{"compound": "gaseous MoCl4(OtBu)", "system": "name: (tert-butoxo)tetrachloromolybdenum", "method": "ωB97M-V//ωB97X-D3(BJ)", "remark": "spin-contaminated", "change in the anion's energy on relaxing from the neutral's geometry [eV]": -0.93}
{"compound": "H2O adsorbed on bare TaC(100)", "system": "coverage 0.78 per nm², intact", "method": "r²SCAN+rVV10", "shortest bond from adsorbate O to surface Ta [Å]": 2.34, "largest change in O-H bond length on adsorption [Å]": 0.008}
{"compound": "an extra Na atom in amorphous TaC", "system": "relaxed from the largest voids, mean over sites", "method": "r2SCAN meta-GGA", "remark": "this method missed its lab check; a learned potential made the glass; the glass settled further at some sites; single hops understate the barrier to diffusion", "barrier of the easiest single hop [eV]": 2.07, "solution energy at the easiest hop's saddle (against bulk Na) [eV]": 2.70}
{"compound": "Zn", "space_group": "P6_3/mmc, No. 194", "system": "I3 (T2) stacking fault on (0001)", "method": "r2SCAN meta-GGA", "remark": "rough", "expansion normal to the fault [Å]": 0.14}